We ran r²SCAN on AuClI2K4 (P2/m) and found that its energy relative to the P-1 ordering is -7.511 meV per atom.